{"compound": "HF adsorbate on the Co/Si-terminated CoSi2(110) facet", "method": "r2SCAN+rVV10//rev-vdW-DF2", "remark": "the same calculation in rev-vdW-DF2 missed its lab check", "surface binding energy of the adsorbate, Eb (negative if bound) [eV]": -0.29}
{"compound": "cubic ZnS", "system": "Mo_i", "method": "DD-RSH-CAM", "remark": "a lower state may be missing; this method missed its lab check", "highest stable defect charge state [e]": 3, "lowest thermodynamically stable charge state [e]": 0.00}
{"compound": "fragmentation of surface-bound SiI3CH3 into CH3 and SiI3 adsorbates on ZrSi2(021) (Si as the terminating layer, unit cell edges c < a < b)", "method": "harmonic transition-state theory on optB88-vdW//rev-vdW-DF2", "remark": "the same calculation in rev-vdW-DF2 missed its lab check on barriers; the path may rise further; only an estimate, as no saddle converged; further bonds break past the saddle", "log10 of the forward rate coefficient in s⁻¹ at 200 °C": 10.9, "log10 of the forward rate coefficient in s⁻¹ at 300 °C": 11.2, "log10 of the forward rate coefficient in s⁻¹ at 400 °C": 11.4, "log10 of the reverse reaction rate per site in s⁻¹ at unit coverages and 300 °C": 1.5, "log10 of the reactive sticking coefficient at 300 °C": 0.0}
{"compound": "Ba-doped antipolar orthorhombic Pbca Hf0.5Zr0.5O2 with 3.12% Ba on the cation sites and 1.56% charge-compensating O vacancies on the O sites", "system": "polar-phase (111) in-plane lattice, ε∥ = -2%, this phase in its lowest-energy epitaxial orientation, single quasirandom Zr16Hf15BaO63 supercell", "method": "DFT (LDA)", "remark": "not checked against measurements", "relative energy (polar Pca2_1 film = 0) [meV per formula unit]": -27.7}
{"compound": "gallium zinc oxide (amorphous, 1 Ga per 1 Zn)", "system": "Zn atom (bonded to 4 O; to 3 O without the defect; 2.55 Å from the defect) at interstitial H (charge -1; as a hydroxyl; nearest metals Zn at 2.4 Å, Zn at 2.4 Å, Zn at 2.5 Å, Zn at 2.6 Å and Ga at 2.7 Å)", "method": "HSE06 on r2SCAN geometries", "remark": "such values missed their lab check; a learned potential made the glass; metals trap two of the electrons; includes a lasting rearrangement of the glass", "⁶⁷Zn quadrupole coupling C_Q (eQV_zz/h) [MHz]": -28.9}
{"compound": "InGaZnO4", "space_group": "#10", "system": "nearest-neighbor N_O–Mg_Zn pair, ordered-cation cell, O site, neighbours 2 Ga + 2 Zn, d_avg = 2.03 Å, M = 1 μB (q = +2), M = 0 μB (q = +1), metastable at q = +2", "method": "DD-r2SCAN", "remark": "one charge is never the lowest (negative U); the pair isn't bound at some charges; such values missed their lab check", "PL FWHM (0 K, electron capture, initial charge +2) [eV]": 0.61}
{"compound": "a proton bound to N at the 180° domain wall on (21-30) in wurtzite AlN", "system": "an IDB* with a kink every 2½ cells, whose step moves those kinks, charge +1, one defect per 123 Å² of wall", "method": "PBEsol on r2SCAN+rVV10 geometries", "remark": "not checked against measurements; uncorrected for its images' field, which can attract the wall", "defect–domain-wall binding energy (positive = attractive) [eV]": 0.551, "absolute value of the defect energy difference between the two domains [eV]": 0.000}
{"compound": "vitreous GeSe2", "system": "reaction Se-Se + CH3OH → Se-OCH3 + H-Se of one molecule with one Se-Se bond, at one 2.31 Å bond picked for a low product, with the attacked Se bonded to 1 Se and 1 Ge, and the leaving Se to 1 Se and 1 Ge at an angle of 108° to the bond", "method": "PBE0-D3(BJ) on r2SCAN+rVV10 geometries", "remark": "not checked against measurements; a learned potential made the glass", "energy of the pre-reaction complex relative to the gas-phase molecule and the bare glass [eV]": -0.47}
{"compound": "wurtzite GaN", "system": "nearest-neighbor Sc_Ga–Sc_Ga pair, charge 0, atom: N with 4 Ga at 1.96 to 1.98 Å, 3.1 Å from the defect", "method": "HSE06 ΔSCF on r2SCAN geometries", "remark": "such values missed their lab check", "ΔBE(N 1s) vs. defect-free bulk [eV]": 0.11}
{"compound": "amorphous In-Ga-Zn-O (In:Ga:Zn = 5:1:6)", "system": "O atom (bonded to 3 In and 1 Ga; 3.87 Å from the defect) at an O vacancy (charge 0; the missing O was bonded to 3 In; nearest metals In at 1.5 Å, In at 2.2 Å, In at 2.6 Å, In at 3.5 Å and Zn at 3.5 Å)", "method": "HSE06 on r2SCAN geometries", "remark": "such values missed their lab check; a learned potential made the glass; includes a lasting rearrangement of the glass; the sign means little, as η is near 1", "¹⁷O quadrupolar coupling constant C_Q [MHz]": 1.85}
{"compound": "an O vacancy holding one H in amorphous In-Sn-Zn oxide (In:Sn:Zn = 1:1:1)", "system": "charge 0, with H bonded to Zn at 1.95 Å, Sn at 1.96 Å, Sn at 2.09 Å, and 2.49 Å from the nearest O", "method": "DFT-r2SCAN", "remark": "a learned potential made the glass", "QTAIM charge of H [e]": -0.50}
{"compound": "nitrogen at the Σ5 (210)[001] symmetric tilt grain boundary in fcc gold", "system": "solute concentration at the boundary of 1 atom/0.76 nm²", "method": "DFT-r2SCAN", "remark": "this method missed its lab check", "solute trapping energy at the most stable trap site relative to an interstitial site in bulk Au, negative if trapped [eV]": -0.59}
{"compound": "gaseous TaO(OMe)3", "system": "name: trimethoxooxotantalum", "method": "binary-encounter-Bethe (BEB) theory on G0W0 levels//ωB97X-D3(BJ)", "remark": "not checked against measurements", "total electron impact ionisation cross-section at 100 eV [Å²]": 20.3, "total electron impact ionisation cross-section at 200 eV [Å²]": 16.8, "total electron impact ionisation cross-section at 500 eV [Å²]": 10.2, "total electron impact ionisation cross-section at 1000 eV [Å²]": 6.29}
{"compound": "Cl diffusion in bulk fcc Ir", "method": "DFT-r2SCAN", "remark": "this method missed its lab check", "ΔE_sub of Cl relative to the most stable Cl state there [eV]": 0.20, "energy of the Cl–vacancy complex on Ir sites above the most stable Cl configuration there [eV]": 0.00}
{"compound": "BeSe", "space_group": "F-43m", "system": "in tension along [110], other stresses relaxed", "method": "RPBE", "true stress at 15% elongation [GPa]": 12.2, "true stress at 17.5% elongation [GPa]": 13.1, "true stress at 20% elongation [GPa]": 13.6, "true stress at 22.5% elongation [GPa]": 14.0, "true stress at 25% elongation [GPa]": 14.1, "true stress at 27.5% elongation [GPa]": 14.0}
{"compound": "diamond cubic Si", "system": "nearest-neighbor O_i–In_Si pair, total magnetic moment 1 μB for q = 0 and 0 μB for q = -1", "method": "HISS", "remark": "the pair isn't bound at some charges; one vibration describes it poorly; such values missed their lab check", "mean number of phonons emitted (Huang–Rhys factor) on relaxing in charge state 0 from the charge -1 geometry": 15, "accepting-mode phonon energy ħΩ for charge state 0, along the 0/-1 configuration coordinate [meV]": 23, "mean number of phonons emitted (Huang–Rhys factor) on relaxing in charge state -1 from the charge 0 geometry": 16, "accepting-mode phonon energy ħΩ for charge state -1, along the 0/-1 configuration coordinate [meV]": 26, "PL FWHM (0 K, electron capture, initial charge 0) [eV]": 0.11, "FWHM at 0 K of the luminescence from hole capture by a centre of charge -1 [eV]": 0.11}
{"compound": "HfO2 (tetragonal, P42/nmc) with [Y] = 12.5% of cation sites, compensating [V_O] = 3.12% of O sites and the dopants filling consecutive cation planes normal to the FE-phase b axis one by one", "system": "Hf28Y4O62 periodic cell, no epitaxial constraint, relaxed lattice", "method": "r2SCAN+rVV10", "remark": "the tetragonal cell is distorted, and is tetragonal only on average", "shortest lattice parameter of the pseudocubic cell [Å]": 5.105, "middle pseudocubic lattice parameter [Å]": 5.111, "max(apc, bpc, cpc) [Å]": 5.135}
{"compound": "polar o-phase (Pca21) HfO2 (100) film with 6 layers of metal ions and vacuum on both sides", "system": "c as the polar axis, uptake of 2 HF per surface in a 25 Å² cell", "method": "HSE06 on r2SCAN+rVV10 geometries", "remark": "not checked against measurements; the bare film is only metastable", "average adsorption energy E_ads per HF molecule, referenced to the clean slab (negative if favourable) [eV]": -1.846}
{"compound": "bixbyite In2O3", "space_group": "#206", "system": "nearest-neighbor Mo_In–Mg_In pair, most stable configuration of each charge state", "method": "DFT-HSE06", "remark": "not checked against measurements", "trace of the relaxation volume tensor for q = +2, EF at the VBM [Å3]": -5.7, "ΔV_rel (q = +2, EF = EC) [Å3]": 6.2, "lowest (most negative or least positive) strain derivative of the formation energy among defect orientations, (001) biaxial tension, charge state +2, Fermi level at the valence band maximum [meV/%]": 51, "largest (most positive) strain derivative of the formation energy among defect orientations, (001) biaxial tension, charge state +2, Fermi level at the valence band maximum [meV/%]": 73, "strain derivative of the defect formation energy for uniaxial stress along [110] (tensile strain positive), charge state +2, EF at the VBM, minimum over defect orientations [meV/%]": 14, "upper limit over orientations of the formation energy vs. tensile strain slope, uniaxial stress along [110], charge +2, Fermi energy at the valence band edge [meV/%]": 27}
{"compound": "indium zinc oxide (amorphous, 1 In per 3 Zn)", "system": "In atom (bonded to 6 O; 2.74 Å from the defect) at interstitial H (charge -1; as a hydroxyl; nearest metals Zn at 2.3 Å, Zn at 2.5 Å, Zn at 2.7 Å, In at 2.7 Å and In at 2.7 Å)", "method": "DFT-r2SCAN", "remark": "not checked against measurements; a learned potential made the glass; it may ionize in a larger cell; metals trap two of the electrons, and in HSE06 such forms are almost never as stable as charge +1; without the cell's charged background, about 0.2 eV higher per unit of positive charge; with the core hole its sign may differ", "In 1s binding energy shift in the initial-state approximation, relative to the In mean in the pristine film [eV]": 0.12, "initial-state contribution to the In 1s binding energy shift, referenced to the same atom with no defect present [eV]": -0.04}
{"compound": "4H-SiC", "space_group": "#186", "system": "nearest-neighbor Ge_Si–B_Si pair, 4H polytype, charge 0, spin 1/2, on the hexagonal site of Si and the hexagonal site of Si, about C1 symmetry, nucleus: Ge with 4 C at 1.96 to 1.98 Å, part of the defect, 3.66 Å from the atom with the most spin", "method": "r2SCAN on HSE06 geometries", "remark": "the isotropic part lacks core polarization", "⁷³Ge Fermi contact hyperfine interaction [MHz]": 1.09, "b(⁷³Ge) (hyperfine tensor with A∥ = a + 2b) [MHz]": -0.05}
{"compound": "indium gallium oxide (amorphous, 1 In per 5 Ga)", "system": "O atom (bonded to 2 In and 1 Ga at 1.82 to 2.13 Å), quenched, defect-free, sample ID 7", "method": "LAK on r2SCAN geometries", "remark": "such values missed their lab check; a learned potential made the glass", "¹⁷O quadrupolar coupling constant C_Q [MHz]": 4.65}
{"compound": "corundum (Al2O3)", "system": "Ni_i, total magnetic moment 1 μB for q = +1 and 0 μB for q = 0", "method": "DFT-HSE06", "remark": "such values missed their lab check", "E_rel (q = +1, from the q = 0 geometry) [eV]": 2.32, "E_rel (q = 0, from the q = +1 geometry) [eV]": 2.04}
{"compound": "Si2N2O", "space_group": "#36", "system": "interstitial Ca diffusion, path: the lowest for long-range travel along one line, charge +2", "method": "DFT-r2SCAN", "remark": "not checked against measurements", "diffusion energy barrier [eV]": 1.02, "ΔVm (> 0 if the migration barrier rises under compression) [Å3]": 2.8, "dE_m/dε for in-plane biaxial strain, (001) plane (ε > 0 in tension) [meV/%]": -32, "strain sensitivity of the diffusion (migration) barrier, ∂Em/∂ε, uniaxial stress along [100], tension positive [meV/%]": 25}
{"compound": "α-cristobalite SiO2(101) with 4.9 single silanols per nm²", "system": "band of the torsion of OH bonded to Si (one mode per cell) at the reacting site after the step O-HfCl3* + glycol → O-HfCl2(OCH2CH2OH)* + HCl (earlier: HfCl4 binds at O-H and loses Cl as HCl), 1.6 nm² cell", "method": "r2SCAN+rVV10", "remark": "such values missed their lab check in r2SCAN+rVV10; the product may have lower forms", "band position (harmonic approximation) [cm^-1]": 848, "harmonic band position after H → D exchange [cm^-1]": 617}
{"compound": "amorphous In-Ga-Zn oxide (In:Ga:Zn = 1:4:1)", "system": "Ga atom (neighbours O at 1.80, 1.83, 1.88 and 1.96 Å; nearest metal Ga at 3.09 Å; 3.34 Å from the defect) at an O vacancy (charge +2; the missing O was bonded to 3 Ga; nearest metals Ga at 2.4 Å, Ga at 2.8 Å, Ga at 2.9 Å, Ga at 3.2 Å and Ga at 3.3 Å)", "method": "DFT-r2SCAN", "remark": "such values missed their lab check; a learned potential made the glass; includes a lasting rearrangement of the glass", "⁷¹Ga quadrupolar coupling constant C_Q [MHz]": 28.1, "EFG tensor asymmetry": 0.08}
{"compound": "Hf0.5Zr0.5O2 in the polar orthorhombic Pca2_1 structure with Sr replacing 3.12% of the cations and O vacancies on 1.56% (compensating) and 3.12% (uncompensated) of the O sites", "system": "cell and ions relaxed to zero stress, single Zr16Hf15SrO61 SQS cell", "method": "DFT-HSE06", "remark": "not checked against measurements", "bulk modulus K (VRH) [GPa]": 199, "modulus of rigidity (Hill average) [GPa]": 101}
{"compound": "the reaction Ni(tmeda)Cl2(g) → Ni(s) + tmeda(g) + Cl2(g)", "system": "tmeda: tetramethylethylenediamine", "method": "rev-vdW-DF2", "remark": "this method missed its lab check, putting depositions too far uphill", "ZPE-uncorrected reaction energy (electronic energies only) [eV]": 2.37, "Gibbs reaction energy at 200 °C, all gases at 1 bar each [eV]": 1.42, "Gibbs reaction energy at 300 °C, all gases at 1 bar each [eV]": 1.25, "Gibbs reaction energy at 400 °C, all gases at 1 bar each [eV]": 1.08}
{"compound": "hydrogenated amorphous silicon carbide (SiC:H) with 42% H (modelled as Si40C44H60)", "system": "reaction Si-H + CH3OH → Si-OCH3 + H2 of one molecule with one Si-H bond, at one 1.48 Å bond picked as typical, with the attacked Si bonded to 1 H and 3 C, and the leaving H to 1 Si", "method": "r2SCAN on r2SCAN+rVV10 geometries", "remark": "the same calculation in r2SCAN+rVV10 missed its lab check on reaction energies; the glass is a bond-switching model", "E(reacted glass) + E(gas-phase by-product) − E(pristine glass) − E(gas-phase reactant) [eV]": 0.36}
{"compound": "gas-phase dissociative ionization e⁻ + AlMe2(dmae) → AlMe2⁺ + dmae + 2 e⁻", "system": "dmae: 2-dimethylaminoethoxo", "method": "CCSD(T)//ωB97X-D3(BJ)", "remark": "not checked against measurements", "thermochemical threshold at 0 K [eV]": 12.21}
{"compound": "vitreous La2Si2O7", "system": "reaction Si-O + CH3OH → Si-OCH3 + H-O of one molecule with one Si-O bond, in the product, for one typical 1.64 Å Si–O bond, with the attacked Si bonded to 4 O and the leaving O to 1 Si and 2 La at 86° and 165° to the bond", "method": "r2SCAN+rVV10", "remark": "a learned potential made the glass; other bonds change too; the molecule splits at another bond first", "net Bader charge of the silicon atom under attack [e]": 3.21, "QTAIM charge of the leaving O atom [e]": -1.31, "Bader charge on the O atom of the molecule [e]": -1.39, "QTAIM charge of the transferred H atom [e]": 0.61}
{"compound": "CF2 adsorbed on AlN(10-10), with one F on each top Al and one H on each top N", "system": "coverage 1.08 per nm², reacted: CF3 (with F from the surface, on Al)", "method": "ωB97M-V//r2SCAN+rVV10", "remark": "not checked against measurements; other products may be lower", "reactive chemisorption energy, gas-phase reference (negative = exothermic) [eV]": -0.32}